shandite-type Ni3Sn2S2 in No. 166, +1.2% [0001] uniaxial strain by LDA+SOC => DOS near EF (about ±0.2 eV) 0.525 states/eV per atom
NbTaC2 in P4/nmm, on the lattice of HfTaC2 by revPBE => DOS near EF (about ±0.2 eV) 0.363 states/eV per atom
ZnO in F-43m, -0.75% biaxial strain in the (001) plane by PBE => calculated min. direct gap 0.846 eV [experiment: unstrained ZnO (zinc blende, F-43m): band gap = 3.27 eV]
ordered Cd0.5Mg0.5Se in No. 156 by PBEsol => B0 50 GPa